(100) HfTiSi surface (P4/nmm, tetragonal), film 11.2 angstroms in thickness by HSEsol+SOC (remark: doubtful: it includes the strain energy of another functional's geometry) => specific surface energy 2.62 J m-2
(100) Cr5Co surface (Cmmm, orthorhombic), film 4.0 angstroms in thickness by r²SCAN (remark: doubtful: it includes the strain energy of another functional's geometry) => specific surface energy 3.57 J m-2
(110) LaYAgZn surface (F-43m, cubic), film 7.7 angstroms in thickness by r²SCAN => specific surface energy 0.95 J m-2
Rb4HfTe4 (I-42m), (110) surface, 15.7 Å film by HSE => specific surface energy 0.18 J m-2
PdCuGa (I4mm), (100) surface, 7.7 Å film by GGA-PBEsol => specific surface energy 1.56 J m-2
(001) Co3Ni surface (Pmmn, orthorhombic), film 12.8 angstroms in thickness by GGA-PBEsol => specific surface energy 2.67 J m-2
(100) HfTi2Ge2 surface (P4/mbm, tetragonal), film 10.4 angstroms in thickness by PET-OMAD-S (machine-learned potential) => specific surface energy 2.18 J m-2
(11-20) AuSn2Sb surface (R-3m, rhombohedral), film 6.3 angstroms in thickness by r²SCAN => specific surface energy 0.54 J m-2
(11-20) TiVC2 surface (P6_3/mmc, hexagonal), film 7.4 angstroms in thickness by SevenNet-l3i5 (machine-learned potential) => specific surface energy 2.46 J m-2
(110) La2OSe2 surface (Cmc2_1, orthorhombic), film 16.1 angstroms in thickness by optPBE-vdW (remark: doubtful: it includes the strain energy of another functional's geometry) => specific surface energy 1.01 J m-2
ScGe (I41/amd), (001) surface, 10.0 Å film by GGA-PBEsol => specific surface energy 1.14 J m-2
(001) TiTa2W8 surface (C2/m, monoclinic), film 13.7 angstroms in thickness by r²SCAN => specific surface energy 3.77 J m-2
(0001) MgPd4Sn2 surface (R-3m, rhombohedral), film 21.7 angstroms in thickness by r²SCAN => specific surface energy 0.71 J m-2
(100) CaNiGe surface (P4/nmm, tetragonal), film 10.3 angstroms in thickness by SCAN+rVV10 (remark: doubtful: it includes the strain energy of another functional's geometry) => specific surface energy 1.13 J m-2
(11-20) LaAuAs surface (P6_3/mmc, hexagonal), film 8.8 angstroms in thickness by vdW-DF (remark: doubtful: it includes the strain energy of another functional's geometry) => specific surface energy 0.64 J m-2
Sr3GeO (Pnma), (100) surface, 10.6 Å film by HSE => specific surface energy 0.59 J m-2
(11-20) BaSrPtZn surface (R3m, rhombohedral), film 6.7 angstroms in thickness by SevenNet-0 (machine-learned potential) => specific surface energy 0.38 J m-2
(100) YRu2GeSi surface (I4mm, tetragonal), film 8.3 angstroms in thickness by GGA-PBEsol => specific surface energy 2.31 J m-2
(010) SrH2PbO2Br2 surface (Cm, monoclinic), film 6.0 angstroms in thickness by r²SCAN => specific surface energy 0.49 J m-2
(001) Ti2As surface (I4/mmm, tetragonal), film 14.1 angstroms in thickness by PET-OMat-S (machine-learned potential) => specific surface energy 1.33 J m-2
(11-20) PtPdNi2 surface (R3m, rhombohedral), film 8.0 angstroms in thickness by GGA-PBEsol => specific surface energy 2.19 J m-2
(010) Rb2CaZn2Se4 surface (C2/m, monoclinic), film 8.2 angstroms in thickness by HISS (remark: doubtful: it includes the strain energy of another functional's geometry) => specific surface energy 0.51 J m-2
(11-20) Hf2PdNi3Al2 surface (P3m1, trigonal), film 10.2 angstroms in thickness by r²SCAN+rVV10 => specific surface energy 2.41 J m-2
Pb3Sn3S2Se4 (P-3m1), (10-10) surface, 7.3 Å film by HSE (remark: doubtful: it includes the strain energy of another functional's geometry) => specific surface energy 0.23 J m-2